Computed values

Compound  Space group  System  Method  Average volume per atom [Å³ per atom]
SrAuZn2Sn  I4mm  -  SevenNet-l3i5 (machine-learned potential)  23.7
AlLaSn  P63/mmc  -  SevenNet-0 (machine-learned potential)  27.0
Ca2FeCo3Si2P2  C2  -  MACE-MPA-0 (machine-learned potential)  14.7
Ti6Ga2C  P-62m  -  r2SCAN+SOC  14.7
ZrIn2Ga  I4/mmm  -  SCAN+rVV10  20.2
InAlCl6  C2  +0.5% biaxial strain in the (001) plane  rVV10  24.9
YRhTe  F-43m  -  vdW-DF3-opt1  22.6
Hg2Zn3S3Te2  Cm  -  HSE06  25.4